Calculated properties

| crystal | symmetry | system | functional | surface energy γ [J m⁻²] |
|---|---|---|---|---|
| Au3Sn2Sb2 | C2/m | (001) surface, ending in Sb over Au | r²SCAN+rVV10 | 0.82 |
| calcium platinum silicide (CaPtSi) | P21/c | (001) facet, outermost layer Si, subsurface Ca | r²SCAN | 1.35 |
| C15 ScIr2 | Fd-3m | (100) surface, ending in half a plane of Sc over 2 Ir | r²SCAN | 2.24 |
| CaZn2F6 | P-31m | (10-11) surface, ending in F over F and Zn | r²SCAN | 0.56 |
| BGSe (BaGa4Se7) | Pc | (010) facet, outermost layer a half layer of Se, subsurface BaGaSe | r²SCAN+rVV10 | 0.59 |
| Ge4TeSe3(11-20) slab | R3m | outermost layer a half layer of Ge2Se2, subsurface Ge2TeSe | r²SCAN+rVV10 | 0.36 |
| Zr5Pb3S | P63/mcm | (0001) surface, ending in half a plane of Zr2S over Zr3Pb3 | r²SCAN | 1.32 |
| sodium ytterbium sulfide (NaYbS2) | R-3m | (10-11) facet, outermost layer a half layer of Na, subsurface S | r²SCAN | 0.76 |